HgTa2C (P63/mmc)
functional: r2SCAN
modulus of rigidity: 101 GPa
modulus of elasticity: 258 GPa